Computed values

When an N atom (bonded to 2 C and Hf) of intact adsorbed HfCp(NMe2)3 on fluorinated monoclinic HfO2(001), with 7.6 bridging F per nm² (coverage 0.95 per nm²) is calculated with HSE06 ΔSCF on r²SCAN+rVV10 geometries (remark: not checked against measurements; one of several forms of this termination; the surface is metastable, as it has a lower form), the core-level shift of N 1s, referenced to N bonded to 2 C and Hf in isolated HfCp(NMe2)3, mean of 3 such atoms is 0.58 eV.
We ran HSE06 on r²SCAN geometries on nickel interstitial at the 90-degree C-core basal-plane Shockley partial in SiC (carborundum) [P63mc] (4H polytype, Burgers vector 1/3⟨1-100⟩, line along ⟨11-20⟩, glide plane (0001), core structure: glide set, with the single-period reconstruction, one defect per 12.3 Å of line) (remark: not checked against measurements) and found that its equilibrium charge state q at the dislocation core for E_F = E_VBM + E_g/2 is 0.00 e, its lowest-formation-energy charge state in the bulk crystal, E_F at midgap is 0.00 e, its charge transition level ε(+2/+1) in the bulk, relative to the VBM is 0.38 eV and its charge transition level ε(+1/0) in the bulk, relative to the VBM is 0.70 eV.
When the reaction Co(acac)2* → Co(acac)* + acac* on Si-terminated CoSi2(111) precovered with 16.1 Si per nm² (1.49 nm² cell, acac: acetylacetonate) is calculated with rev-vdW-DF2 (remark: the barrier may be too high, as the path starts above the reactants' lowest state; the program warned about an electronic state), the Co-O separation at the saddle point for the dissociating bond is 2.19 angstrom, the magnitude of the TS imaginary frequency with the slab atoms held fixed is 40 cm-1, the net Bader charge of the adsorbate at the transition state is -1.24 e and the ZPE(TS) − ZPE(reactant state) is -0.04 eV.
We ran r2SCAN meta-GGA on an O atom (bonded to 2 In and 2 Ga at 1.89 to 2.40 Å) in amorphous In-Ga-Zn oxide (In:Ga:Zn = 2:3:1) (defect-free, quenched sample 6) (remark: such values missed their lab check; a learned potential made the glass) and found that its ¹⁷O QCC (C_Q) is 4.19 MHz and its EFG tensor asymmetry is 0.69.
When a C atom (bonded to 3 H and C; C-C 1.52 Å; one of 2 alike) of intact adsorbed tBuNH2 on Ir(111), with a quarter layer of O in fcc hollows (2×2) (coverage 0.98 per nm²) is calculated with r²SCAN+rVV10, the bond length d(C-H) is 1.09 angstrom and the z − z(top heavy atom of the adsorbate-free surface) is 2.3 angstrom.
We ran ωB97M-V//ωB97X-D3(BJ) on the gas-phase dissociative electron attachment e⁻ + BH(iPr)2 → BH(iPr) + iPr⁻ (remark: not checked against measurements) and found that its thermodynamic threshold energy at 0 K is 4.48 eV.
We ran r²SCAN+rVV10 on the band of the rock of CH3 bonded to Si (mixed with the antisymmetric Si-C stretch of CH3 bonded to Si; the 2nd highest in wavenumber of 3 such; 2 modes per cell) at the reacting site after the step O-H* + SiMe3(NMe2) → O-SiMe3* + HNMe2 on hydroxylated bixbyite Y2O3(111) surface with 3.1 bridging OH/nm² (cell area 1.9 nm²) (remark: such values missed their lab check in r2SCAN+rVV10; the product may have lower forms) and found that its harmonic vibrational frequency of the band's lowest mode is 730 cm-1, its highest harmonic frequency in the band is 756 cm-1, its harmonic infrared absorption frequency for surface-normal polarisation is 731 cm-1 and its harmonic frequency for in-plane polarization is 743 cm-1.
We ran ωB97M-V//ωB97X-D3(BJ) on the gas-phase reaction Ti(CH3O)Cl3 + CH3OH → Ti(CH3O)2Cl2 + HCl (remark: this method missed its lab check on transition metals' reaction enthalpies) and found that its enthalpy change of the reaction at 298 K is -2.8 kJ/mol, its reaction Gibbs free energy (T = 100 °C, p = 1 bar) is 1.2 kJ/mol, its reaction Gibbs free energy (T = 200 °C, p = 1 bar) is 2.9 kJ/mol, its reaction Gibbs free energy (T = 300 °C, p = 1 bar) is 4.5 kJ/mol and its reaction Gibbs free energy (T = 400 °C, p = 1 bar) is 6.1 kJ/mol.
We ran optB86b-vdW on r²SCAN geometries on substitutional Na on the Mo site in Mo3Al [Pm-3n] (remark: not checked against measurements) and found that its heat of solution of sodium (references: bulk Na and bulk Mo) is 3.74 eV.
When an O atom (bonded to 1 Ga and 3 Zn; 2.11 Å from the defect) at interstitial H (charge -1; as a hydroxyl; nearest metals Zn at 2.3 Å, Zn at 2.3 Å, Zn at 2.4 Å, Zn at 2.4 Å and Zn at 2.5 Å) in amorphous gallium-zinc oxide (1:5 Ga:Zn) is calculated with r2SCAN meta-GGA (remark: not checked against measurements; a learned potential made the glass; it may ionize in a larger cell; metals trap two of the electrons, and in HSE06 such forms are almost never as stable as charge +1; includes a lasting rearrangement of the glass; without the cell's charged background, about 0.2 eV higher per unit of positive charge; with the core hole its sign may differ), the O 1s binding energy shift in the initial-state approximation, relative to the O mean in the pristine film is -0.60 eV and the O 1s binding energy shift in the initial-state approximation, relative to the same atom without the defect is -0.55 eV.
We ran r²SCAN on HSE06 geometries on Al on Ga's site next to Fe on Ga's site in β-Ga2O3 [C2/m] (charge +1, spin 2, on the Ga site with 6 O at a mean 2.00 Å and the Ga site with 6 O at a mean 2.00 Å, about C1 symmetry, nucleus: Al with 6 O at 1.87 to 1.99 Å, part of the defect, 3.07 Å from the atom with the most spin) (remark: the ground state is unsure; the isotropic part lacks core polarization) and found that its ²⁷Al Fermi contact coupling A_iso is 1.54 MHz and its ²⁷Al anisotropic hyperfine constant b (A∥ = a + 2b) is 0.77 MHz.
We ran r²SCAN+rVV10 on CF2 on unpassivated TiC(100) (molecularly adsorbed at 0.82 per nm²) and found that its minimum F-Ti distance between adsorbate F and surface Ti is 2.43 angstrom, its minimum C-Ti distance between adsorbate C and surface Ti is 2.15 angstrom, its shortest C–C adsorbate–surface bond is 1.43 angstrom and its maximum adsorption-induced C–F bond length change is 0.129 angstrom.
When an O atom (bonded to 1 Ti at 2.00 Å and 2 Hf at 2.00 to 2.04 Å; 4.1 Å from the defect's centre; 2.0 Å into the amorphous HfO2 from the electrode's outer plane) at a C vacancy (2.0 Å into the electrode from the electrode's outer plane) in a stack of HfO2 (amorphous) contacted on both sides by Ti3AlC(001) is calculated with PBEsol ΔSCF on r²SCAN geometries (remark: atoms' shifts narrowly missed their lab check; one small model of the interface; the stack's own moments are left out; the shift's zero is unsure by a few tenths of an eV), the O 1s binding energy shift with respect to the average in defect-free amorphous HfO2 at 3–5.5 Å from the metal is -0.52 eV, the initial-state O 1s binding-energy shift with respect to the mean peak position 3–5.5 Å from the metal in amorphous HfO2 without the defect is -0.15 eV and the O 1s ΔBE, final-state part (ref. mean line 3–5.5 Å from the metal in defect-free a-HfO2) is -0.37 eV.
When AlP (F-43m) with Si on 1.56% of the Al sites (3.8×10²⁰ cm⁻³) (periodic array of neutral dopants, at the undoped r2SCAN lattice, no spin-orbit coupling) is calculated with TASK on r²SCAN geometries (remark: not checked against measurements), the ε_F − ε_c is 0.229 eV.
We ran RPBE//r²SCAN+rVV10 on the removal of one surface atom as InCl(g) on Cl-covered In0.5Ga0.5As(110) at a coverage of 8.2 Cl atoms/nm², starting from the clean surface (1.46 nm² surface cell) (remark: not checked against measurements; a rebuilt layer, which a real surface needn't reach; an upper bound; the alloy is an ordered stand-in) and found that its ΔE_rem (minimum over sites found, any ligands supplied by the surface) is 0.24 eV.
When atomic H on the (110) facet of CoAl terminated by both Al and Co, precovered with 3.3 PF3 per square nanometre (surface cell area 0.91 nm²) is calculated with rev-vdW-DF2, the net QTAIM charge on the adsorbate is -0.40 e, the adsorption-induced work function shift Δφ is -0.02 eV and the top harmonic vibrational frequency of the adsorbed species is 1151 cm-1.
When a Ge vacancy near the interface of pseudomorphic Si on Si0.75Ge0.25(001) (2.1 Å into the Si0.75Ge0.25 from interface 1, site bonded to 4 Si) is calculated with HSE06 hybrid DFT (remark: one site in one model; a nearby site is lower; a lower state of another sort isn't counted; this method missed its lab check), the Fermi level position above the Si0.75Ge0.25 VBM where the stable charge state changes between +1 and 0 is 0.03 eV, the (+1/0) charge transition level below the CBM of Si0.75Ge0.25 is 0.98 eV, the thermodynamic charge-state transition energy (+1/0) from the top of the silicon valence band is 0.19 eV, the E_C − E_t (+1/0, Si) is 0.79 eV, the Fermi level position above the Si0.75Ge0.25 VBM where the stable charge state changes between 0 and -1 is 0.47 eV and the (0/-1) charge transition level below the CBM of Si0.75Ge0.25 is 0.54 eV.
When a vacant Si site near the interface between a SiO2 overlayer and Si0.75Ge0.25(001) constrained to the in-plane lattice of Si (Si0.75Ge0.25 side of interface 1, d = 3.5 Å, NN = 1 Ge + 3 Si) is calculated with HSE06 hybrid DFT (remark: one site in one model; one charge is only metastable; the defect moves or rebonds away from this site; a nearby site is lower; a lower state of another sort isn't counted; includes a wider rearrangement of the stack; this method missed its lab check), the Fermi level position above the Si0.75Ge0.25 VBM where the stable charge state changes between +2 and 0 is -0.19 eV, the (+2/0) charge transition level below the CBM of Si0.75Ge0.25 is 1.10 eV, the Fermi level above the amorphous SiO2 VBM at which charge states +2 and 0 have equal formation energy is 3.54 eV and the E_c − E(+2/0), amorphous SiO2 is 3.93 eV.
We ran HSE06 on r²SCAN geometries on an O atom (bonded to 1 In, 1 Ga and 2 Zn at 1.85 to 2.14 Å) in amorphous In-Ga-Zn oxide (In:Ga:Zn = 5:1:6) (defect-free, quenched sample 7) (remark: such values missed their lab check; a learned potential made the glass; the sign means little, as η is near 1) and found that its ¹⁷O QCC (C_Q) is 1.76 MHz.
When initially bare Rh(100), after adsorbing 7.0 F per nm² (1.15 nm² cell) is calculated with r²SCAN+rVV10 (remark: its electronic state is in doubt), the avg. Bader partial charge, added F on 2 Rh is -0.58 e and the d_F-Rh (avg.), added F bound to 2 Rh is 2.047 angstrom.
When Si3Ge (space group P-4m2) in which In replaces 0.521% of the Si atoms (1.9×10²⁰ cm⁻³) (ordered alloy, neutral dopants (periodic supercell), site neighbored by 2 Si and 2 Ge, pristine r2SCAN lattice, site symmetry mm2, spin-orbit coupling excluded) is calculated with TASK on r²SCAN geometries (remark: not checked against measurements; another form is close in energy, and other methods may prefer it), the dopant-induced VB edge shift (host-core reference) is 0.077 eV, the Bloch spectral weight of the VB edge is 84 %, the VBM weight on In is 3.3 %, the doping-induced conduction band edge shift (aligned at the host cores) is 0.013 eV, the CBM spectral weight is 99 % and the fraction of the conduction band edge state on indium is 0.3 %.
When an ordered monolayer of the carboxylic acid C9H18O2 (R-COOH → RCOO* + ½ H2, R = octyl) on bare WC(0001), ending in W (areal density 3.9 nm⁻², 2-molecule supercell) is calculated with rev-vdW-DF2 (remark: not checked against measurements; a carboxylate has bent over, and binds through its carbon too), the reaction energy per molecule relative to the uncoated surface and gas-phase molecules (negative = favorable) is -2.56 eV and the ΔE_rxn per unit area (vs uncoated surface + gas, negative if exothermic) is -10.0 eV/nm².
We ran r²SCAN+rVV10 on r²SCAN geometries on the recoil ejection of F from the surface of rearranged amorphous SiO2 with free OH, then modified by adding 0.7 HF per nm² (1.45 nm² slab at 0 K, outermost F launched along the outward normal, 1 bond to substrate Si) (remark: not checked against measurements; a learned potential made the glass) and found that its single-point removal energy of neutral F with no geometry optimization is 7.10 eV.
When (0001) cleavage through a layer of substitutional Ta on Ru sites in Ru (elemental ruthenium) [P63/mmc] (1 Ta per 4 primitive in-plane unit cells (planar density 3.95 × 10¹⁴ cm⁻²), electrically neutral cell, fracture plane between layers initially 2.13 Å apart) is calculated with r2SCAN meta-GGA, the rigid decohesion energy at an opening of 0.25 Å is 0.459 J m⁻², the rigid decohesion energy at an opening of 0.45 Å is 1.171 J m⁻², the rigid decohesion energy at an opening of 0.55 Å is 1.558 J m⁻², the rigid decohesion energy at an opening of 0.65 Å is 1.944 J m⁻², the rigid decohesion energy at an opening of 0.9 Å is 2.858 J m⁻² and the rigid decohesion energy at an opening of 1.4 Å is 4.260 J m⁻².
When HfCp2(NH)Cl2 adsorbed on Hf/N-terminated HfN(100) is calculated with rev-vdW-DF2, the shortest Hf-Hf bond length at the adsorbate/surface interface is 3.66 angstrom, the nearest surface Hf distance from adsorbate C is 2.77 angstrom, the nearest surface Hf distance from adsorbate Cl is 2.57 angstrom, the nearest surface Hf distance from adsorbate N is 2.17 angstrom, the length of the longest Hf-C bond within the adsorbed species is 2.57 angstrom and the longest C–C bond in the adsorbed species is 1.44 angstrom.
We ran RPBE//rev-vdW-DF2 on the reaction ZrI4* + AlI3* → AlI4* + ZrI3* on Al-terminated D023-ZrAl3(110) (remark: this method puts whole depositions too far uphill) and found that its reaction energy for separately adsorbed reactants and products is 1.00 eV.
We ran PBEsol (partly with r²SCAN force constants) + T-matrix on substitutional Ta on the Al site in wurtzite aluminium nitride [P63mc] (in the q = +2 charge state) (remark: not checked against measurements; the defect's scattering is probably a little low; a charged defect's resonance can depend on the cell's size) and found that its lowest-lying phonon scattering resonance frequency, phase-shift derived, sharp or broad is 3.1 THz.
When a Si atom (bonded to 4 O at 1.56 to 1.79 Å; 3.5 Å from the defect's centre; 2.9 Å into the amorphous SiO2 from the interface) at an O vacancy (charge +2; 3.4 Å into the amorphous SiO2 from the interface) in a stack of monoclinic HfO2(001)/amorphous SiO2 stack is calculated with PBEsol ΔSCF on HSE06 geometries (remark: atoms' shifts narrowly missed their lab check; one small model of the interface; atoms move off their sites; the frozen core made Si's shifts 12% too large in test molecules), the ΔE_B(Si 2p) referenced to the average line position inside the a-SiO2 layer without the defect is 1.23 eV, the initial-state (IS) core-level shift ΔE_IS of Si 2p, with the mean binding energy inside the defect-free amorphous SiO2 taken as zero is 1.50 eV and the final-state relaxation component of the silicon 2p photoemission shift from the average line inside the amorphous SiO2 before the defect is introduced is -0.27 eV.
We ran harmonic transition-state theory on optB88-vdW//rev-vdW-DF2 on the reaction AlH3(N(CH3)3)* → AlH3* + N(CH3)3* on Al-terminated θ-CuAl2(001) precovered with 2.2 Me-amd per nm² (1.83 nm² cell, Me-amd: N,N'-dimethylacetamidinate) (remark: the same calculation in rev-vdW-DF2 missed its lab check on clean surfaces' barriers; the layer has a lower arrangement that the search missed; the layer rearranges into a higher form than its reference, and a lower one may exist; no saddle, and the path may rise further; may be too fast, as any rise to the separated fragments isn't counted) and found that its log10(k_f/s⁻¹) at 200 °C is 1.7, its log10(k_f/s⁻¹) at 300 °C is 3.6, its log10(k_f/s⁻¹) at 400 °C is 5.0 and its log10(reaction probability per collision from the gas) at 300 °C, site blocking by the layer ignored is -3.6.
We ran HSE06 (partly with r²SCAN force constants) + T-matrix and Boltzmann transport on substitutional Pd on the Mg site in periclase (magnesium monoxide) (q = +2, defect density 1×10²⁰ cm⁻³, without phonon-carrier scattering) (remark: the same calculation in r2SCAN missed its lab check on dopants that give free carriers) and found that its mean phonon-defect scattering rate at 2 THz (mass perturbation only) is 1.6 ns⁻¹, its mean phonon-defect scattering rate at 3 THz (mass perturbation only) is 18 ns⁻¹, its mean phonon-defect scattering rate at 4 THz (mass perturbation only) is 230 ns⁻¹, its mean phonon-defect scattering rate at 6 THz (mass perturbation only) is 81 ns⁻¹, its mean phonon-defect scattering rate at 8 THz (mass perturbation only) is 30 ns⁻¹ and its mean phonon-defect scattering rate at 12 THz (mass perturbation only) is 21 ns⁻¹.
When an N atom (in C2H6N; bonded to 2 C, and to Ga of the surface) of reacted SiH(NMe2)3 (split into C4H13N2Si (on Ga and N) and C2H6N (on Ga)) on bare GaN(10-10) (coverage 1.01 per nm²) is calculated with r²SCAN ΔSCF on r²SCAN+rVV10 geometries (remark: its lab check passed, but had no case like this; other products may be lower), the binding energy E_b of the nitrogen 1s level with respect to the vacuum level of the surface without adsorbates (calibrated to one measured line) is 402.60 eV, the N 1s core-level shift with respect to the substrate line is 0.81 eV, the initial-state part of BE(N 1s) − BE(substrate N 1s) is -0.25 eV and the final-state (screening) contribution to the N 1s binding energy shift from the substrate line is 1.06 eV.
We ran r²SCAN on HSE06 geometries on Ag on Zn's site next to N on O's site in wurtzite ZnO [P63mc] (charge +1, spin 1/2, about Cs symmetry, nucleus: O with 4 Zn at 1.95 to 1.99 Å, 4.78 Å from the atom with the most spin, mean of 2 alike) (remark: this charge is never the stable one; the ground state is unsure) and found that its e²qQ/h for ¹⁷O is -0.87 MHz and its local spin population from Voronoi analysis is -0.010 electrons.